First-principles data

formula; space group; functional; volume scaling exponent of the magnetic moment; bulk modulus [GPa]
Fe1 Ge2 Mg2 Ru1; Ibam, no. 72; r2SCAN meta-GGA; 0.70; 95.5
Ni2 Rh5; I4/mmm, no. 139; r2SCAN meta-GGA; 2.52; 249
In2 Sc5 Zr1; Pbam, no. 55; r2SCAN meta-GGA; 0.51; 69.8
La3ZnSi3; Imm2; r2SCAN meta-GGA; -0.15; 72.3
Ba3 Mn2 Mo1 O9; P-3m1, no. 164; r2SCAN+U; 0.33; 142
Ge1 In2 Sr5; I4/mcm, no. 140; r2SCAN meta-GGA; -0.31; 25.6
VFe4Pt5; P4/mmm; r2SCAN meta-GGA; 0.41; 225
In1 Ir2 Sr8; C2/m, no. 12; r2SCAN meta-GGA; -0.07; 25.7
Ca6 Mg2 N1; Fm-3m, no. 225; r2SCAN meta-GGA; -0.36; 28.3
Ir3 La1 Mn2; P6/mmm, no. 191; r2SCAN meta-GGA; 0.79; 166
MoFe2 Laves phase; P6_3/mmc, no. 194; r2SCAN meta-GGA; 0.93; 200
Ga5 Ti4 V1; P4/mmm, no. 123; r2SCAN meta-GGA; 4.63; 121